DFT results

1. monoclinic IGZO (InGaZnO4) (P2/m), H_i–Vac_Ga complex, Ga and Zn ordered in rows, charge -1, spin 1/2, about C1 symmetry, nucleus: Zn with 4 O at 1.96 to 2.00 Å, 2.0 Å from the atom with the most spin: DD-PBE0 on HSE06 geometries (remark: this charge is never the stable one; the isotropic part lacks core polarization) isotropic part of the zinc-67 hyperfine coupling -15.6 MHz, axial hyperfine parameter b(⁶⁷Zn) (where A∥ = a + 2b) -1.26 MHz
2. wurtzite zinc(II) oxide, Mn_Zn center, charge +1, spin 2, about Cs symmetry, nucleus: Zn with 4 O at 1.95 to 2.02 Å, 3.26 Å from the atom with the most spin, mean of 2 alike: DFT-HSE06 (remark: the isotropic part lacks core polarization) isotropic part of the zinc-67 hyperfine coupling 1.69 MHz, axial hyperfine parameter b(⁶⁷Zn) (where A∥ = a + 2b) 0.20 MHz